DFT results

An In atom (bonded to 5 O; 2.57 Å from the defect) at interstitial H (charge +1; as a hydroxyl; nearest metals In at 2.6 Å, In at 2.7 Å, In at 2.8 Å, Ga at 2.8 Å and Zn at 2.9 Å) in InGaZnO4 (amorphous, quench rate = 270 K/ps) was studied in r²SCAN (remark: such values missed their lab check, which had only other elements; a learned potential made the glass; includes a lasting rearrangement of the glass), where its quadrupole coupling constant C_Q of ¹¹⁵In equals -163 MHz and its EFG asymmetry parameter η equals 0.78.